PBE gives Na₃Cl₂I [P3̄m1, #164] a unit-cell parameter a of 4.228 angstrom and a c lattice constant of 10.35 angstrom. r²SCAN gives a fluorine-on-oxygen substitution (FO) (site 4 of 6) in Mg₃GaAlO₆ [R3m, #160] (1/24 substitution) (remark: doubtful: it includes the strain energy of another functional's geometry) an energy of substitution of 2.32 eV. PBEsol gives a neutral germanium vacancy defect (VGe) in C38-type MnAlGe (24-atom supercell) a DOS within ~0.4 eV of EF of 0.482 states/eV per atom, a spin polarization P close to the Fermi level of -23.42 %, a total spin magnetic moment of the cell of 15.82 μ_B and a maximum atom-resolved spin moment of 2.005 μ_B. PBE gives a (112̄0)-oriented surface of CoNiSi₄ [R3̄m, #166] (5.7-Å-thick slab) a vacuum work function of 4.70 eV. SCAN gives a (100)-oriented surface of ordered Ge₀.₅Si₀.₅O₂ [Cmmm, #65] (12.1-Å-thick slab) (remark: doubtful: it includes the strain energy of another functional's geometry) a specific surface energy of 1.38 J/m^2. PBE+D3 gives AlInGa₄As₆ [C222, #21] a volume of 24.2 Å3/atom. HSE06 predicts that a sheet of InSbTe3 has a calculated band gap of 0.67 eV. r²SCAN gives ordered Hf₀.₂₅Zr₀.₇₅O₂ [Amm2, #38] an electron band mass of 0.87 m0. PET-MAD-S 1.6 (machine-learned potential) predicts that a germanium-on-phosphorus substitution (GeP) (site 2 of 2) in ordered AlP₀.₅Sb₀.₅ [Ima2, #46] (1/8 substitution) has an energy of substitution of 1.62 eV. PBEsol gives ordered Hf₀.₅Zr₀.₅N [P6̄m2, #187] a ΔHf of -1.93 eV/atom. MACE-MPA-0 (machine-learned potential) predicts that In₂GaPAs₂ [Imm2, #44] has a bulk modulus K of 59 GPa. PBEsol predicts that N substituting for O (site 7 of 8) in HfZrTi2O8 [Pm] (1 in 16) has a total spin magnetic moment of the cell of 1 μ_B and a maximum atom-resolved spin moment of 0.546 μ_B.